First-principles data

compound	theory	remark	result
junction between Zn₀.₅₆₂₅Cd₀.₄₃₇₅Se₀.₁₈₇₅Te₀.₈₁₂₅ and Hg₀.₆₈₇₅Zn₀.₃₁₂₅S₀.₀₆₂₅Se₀.₉₃₇₅ grown on ZnTe(001)	HSE06 + spin-orbit coupling	-	barrier height for electrons going from Zn₀.₅₆₂₅Cd₀.₄₃₇₅Se₀.₁₈₇₅Te₀.₈₁₂₅ to Hg₀.₆₈₇₅Zn₀.₃₁₂₅S₀.₀₆₂₅Se₀.₉₃₇₅ -1.384 eV; barrier height for holes going from Zn₀.₅₆₂₅Cd₀.₄₃₇₅Se₀.₁₈₇₅Te₀.₈₁₂₅ to Hg₀.₆₈₇₅Zn₀.₃₁₂₅S₀.₀₆₂₅Se₀.₉₃₇₅ 0.268 eV; theoretical energy gap of Zn₀.₅₆₂₅Cd₀.₄₃₇₅Se₀.₁₈₇₅Te₀.₈₁₂₅ 1.463 eV; theoretical energy gap of Hg₀.₆₈₇₅Zn₀.₃₁₂₅S₀.₀₆₂₅Se₀.₉₃₇₅ 0.347 eV
junction between AlSb₀.₁₂₅As₀.₈₇₅ and In₀.₀₆₂₅Al₀.₃₇₅Ga₀.₅₆₂₅As grown on InP(001)	HSE06 + spin-orbit coupling	-	barrier height for electrons going from AlSb0.125As0.875 to In0.0625Al0.375Ga0.5625As -0.118 eV; barrier height for holes going from AlSb0.125As0.875 to In0.0625Al0.375Ga0.5625As -0.209 eV; theoretical energy gap of AlSb0.125As0.875 1.537 eV; theoretical energy gap of In₀.₀₆₂₅Al₀.₃₇₅Ga₀.₅₆₂₅As 1.210 eV
junction between Zn₀.₀₆₂₅Cd₀.₅₆₂₅Mg₀.₃₇₅Te and Cd₀.₆₈₇₅Zn₀.₃₁₂₅Te grown on CdTe(001)	HSE06 + spin-orbit coupling	-	barrier height for electrons going from Zn0.0625Cd0.5625Mg0.375Te to Cd0.6875Zn0.3125Te -0.237 eV; barrier height for holes going from Zn0.0625Cd0.5625Mg0.375Te to Cd0.6875Zn0.3125Te -0.296 eV; theoretical energy gap of Zn₀.₀₆₂₅Cd₀.₅₆₂₅Mg₀.₃₇₅Te 1.820 eV; theoretical energy gap of Cd0.6875Zn0.3125Te 1.288 eV
In0.75Al0.25Sb/In0.875Ga0.125As0.0625Sb0.9375 on In0.75Al0.25Sb(001)	HSE06 + spin-orbit coupling	a layer has next to no gap	barrier height for electrons going from In₀.₇₅Al₀.₂₅Sb to In₀.₈₇₅Ga₀.₁₂₅As₀.₀₆₂₅Sb₀.₉₃₇₅ -0.400 eV; barrier height for holes going from In₀.₇₅Al₀.₂₅Sb to In₀.₈₇₅Ga₀.₁₂₅As₀.₀₆₂₅Sb₀.₉₃₇₅ -0.095 eV; theoretical energy gap of In₀.₇₅Al₀.₂₅Sb 0.529 eV; theoretical energy gap of In₀.₈₇₅Ga₀.₁₂₅As₀.₀₆₂₅Sb₀.₉₃₇₅ 0.035 eV
junction between β-Ga₁.₂₅Al₀.₇₅O₃ and β-Al₁.₂₅In₀.₂₅Ga₀.₅O₃ grown on β-Ga₂O₃(001)	a dielectric-dependent hybrid + spin-orbit coupling	-	barrier height for electrons going from β-Ga1.25Al0.75O3 to β-Al1.25In0.25Ga0.5O3 0.015 eV; theoretical energy gap of β-Ga1.25Al0.75O3 5.714 eV; theoretical energy gap of β-Al₁.₂₅In₀.₂₅Ga₀.₅O₃ 5.923 eV
In0.125Al0.875As/In0.875Ga0.125As0.125P0.875 on GaAs(001)	HSE06 + spin-orbit coupling	-	barrier height for electrons going from In₀.₁₂₅Al₀.₈₇₅As to In₀.₈₇₅Ga₀.₁₂₅As₀.₁₂₅P₀.₈₇₅ -0.368 eV; barrier height for holes going from In₀.₁₂₅Al₀.₈₇₅As to In₀.₈₇₅Ga₀.₁₂₅As₀.₁₂₅P₀.₈₇₅ -0.166 eV; theoretical energy gap of In₀.₁₂₅Al₀.₈₇₅As 1.869 eV; theoretical energy gap of In₀.₈₇₅Ga₀.₁₂₅As₀.₁₂₅P₀.₈₇₅ 1.335 eV
junction between In₀.₁₂₅Al₀.₈₇₅As₀.₃₇₅P₀.₆₂₅ and Ga₀.₆₈₇₅In₀.₃₁₂₅P grown on GaAs(001)	HSE06 + spin-orbit coupling	-	barrier height for electrons going from In0.125Al0.875As0.375P0.625 to Ga0.6875In0.3125P 0.267 eV; barrier height for holes going from In0.125Al0.875As0.375P0.625 to Ga0.6875In0.3125P -0.262 eV; theoretical energy gap of In₀.₁₂₅Al₀.₈₇₅As₀.₃₇₅P₀.₆₂₅ 1.955 eV; theoretical energy gap of Ga0.6875In0.3125P 1.960 eV
junction between In₀.₀₆₂₅Al₀.₉₃₇₅As₀.₃₁₂₅Sb₀.₆₈₇₅ and Al₀.₁₂₅Ga₀.₈₇₅As₀.₃₁₂₅Sb₀.₆₈₇₅ grown on InAs(001)	HSE06 + spin-orbit coupling	-	barrier height for electrons going from In₀.₀₆₂₅Al₀.₉₃₇₅As₀.₃₁₂₅Sb₀.₆₈₇₅ to Al₀.₁₂₅Ga₀.₈₇₅As₀.₃₁₂₅Sb₀.₆₈₇₅ -0.516 eV; barrier height for holes going from In₀.₀₆₂₅Al₀.₉₃₇₅As₀.₃₁₂₅Sb₀.₆₈₇₅ to Al₀.₁₂₅Ga₀.₈₇₅As₀.₃₁₂₅Sb₀.₆₈₇₅ -0.394 eV; theoretical energy gap of In₀.₀₆₂₅Al₀.₉₃₇₅As₀.₃₁₂₅Sb₀.₆₈₇₅ 1.444 eV; theoretical energy gap of Al₀.₁₂₅Ga₀.₈₇₅As₀.₃₁₂₅Sb₀.₆₈₇₅ 0.534 eV
junction between AlAs₀.₁₈₇₅P₀.₂₅Sb₀.₅₆₂₅ and Al₀.₀₆₂₅In₀.₉₃₇₅P grown on InP(001)	HSE06 + spin-orbit coupling	-	barrier height for electrons going from AlAs0.1875P0.25Sb0.5625 to Al0.0625In0.9375P -0.409 eV; barrier height for holes going from AlAs0.1875P0.25Sb0.5625 to Al0.0625In0.9375P 0.455 eV; theoretical energy gap of AlAs₀.₁₈₇₅P₀.₂₅Sb₀.₅₆₂₅ 1.437 eV; theoretical energy gap of Al0.0625In0.9375P 1.483 eV
junction between Ga₀.₇₅Al₀.₂₅As and InP₀.₈₇₅As₀.₁₂₅ grown on In₀.₃₁₂₅Ga₀.₆₈₇₅As(001)	HSE06 + spin-orbit coupling	-	barrier height for electrons going from Ga0.75Al0.25As to InP0.875As0.125 -0.273 eV; barrier height for holes going from Ga0.75Al0.25As to InP0.875As0.125 0.242 eV; theoretical energy gap of Ga0.75Al0.25As 1.285 eV; theoretical energy gap of InP0.875As0.125 1.254 eV
junction between Zn₀.₂₅Mg₀.₇₅S₀.₉₃₇₅Te₀.₀₆₂₅ and MgS grown on GaAs(001)	HSE06 + spin-orbit coupling	-	barrier height for electrons going from Zn₀.₂₅Mg₀.₇₅S₀.₉₃₇₅Te₀.₀₆₂₅ to MgS 0.203 eV; barrier height for holes going from Zn₀.₂₅Mg₀.₇₅S₀.₉₃₇₅Te₀.₀₆₂₅ to MgS 0.934 eV; theoretical energy gap of Zn₀.₂₅Mg₀.₇₅S₀.₉₃₇₅Te₀.₀₆₂₅ 3.397 eV; theoretical energy gap of MgS 4.534 eV
junction between In₀.₃₇₅Ga₀.₆₂₅As₀.₇₅P₀.₂₅ and Al₀.₂₅In₀.₇₅As grown on InP(001)	HSE06 + spin-orbit coupling	-	barrier height for electrons going from In0.375Ga0.625As0.75P0.25 to Al0.25In0.75As 0.038 eV; barrier height for holes going from In0.375Ga0.625As0.75P0.25 to Al0.25In0.75As 0.068 eV; theoretical energy gap of In₀.₃₇₅Ga₀.₆₂₅As₀.₇₅P₀.₂₅ 0.772 eV; theoretical energy gap of Al0.25In0.75As 0.878 eV
junction between β-Al₀.₂₅In₀.₂₅Ga₁.₅O₃ and β-Al₁.₂₅In₀.₂₅Ga₀.₅O₃ grown on β-Ga₂O₃(001)	a dielectric-dependent hybrid + spin-orbit coupling	-	barrier height for electrons going from β-Al₀.₂₅In₀.₂₅Ga₁.₅O₃ to β-Al₁.₂₅In₀.₂₅Ga₀.₅O₃ 0.657 eV; theoretical energy gap of β-Al₀.₂₅In₀.₂₅Ga₁.₅O₃ 5.036 eV; theoretical energy gap of β-Al₁.₂₅In₀.₂₅Ga₀.₅O₃ 5.923 eV
junction between In₀.₀₆₂₅Al₀.₆₂₅Ga₀.₃₁₂₅Sb and GaSb grown on GaSb(001)	HSE06 + spin-orbit coupling	-	barrier height for electrons going from In₀.₀₆₂₅Al₀.₆₂₅Ga₀.₃₁₂₅Sb to GaSb -0.437 eV; barrier height for holes going from In₀.₀₆₂₅Al₀.₆₂₅Ga₀.₃₁₂₅Sb to GaSb -0.249 eV; theoretical energy gap of In₀.₀₆₂₅Al₀.₆₂₅Ga₀.₃₁₂₅Sb 1.276 eV; theoretical energy gap of GaSb 0.589 eV
In0.0625Al0.9375As/Al0.3125Ga0.6875As on GaAs(110)	HSE06 + spin-orbit coupling	-	barrier height for electrons going from In₀.₀₆₂₅Al₀.₉₃₇₅As to Al₀.₃₁₂₅Ga₀.₆₈₇₅As 0.138 eV; barrier height for holes going from In₀.₀₆₂₅Al₀.₉₃₇₅As to Al₀.₃₁₂₅Ga₀.₆₈₇₅As -0.316 eV; theoretical energy gap of In₀.₀₆₂₅Al₀.₉₃₇₅As 1.897 eV; theoretical energy gap of Al₀.₃₁₂₅Ga₀.₆₈₇₅As 1.719 eV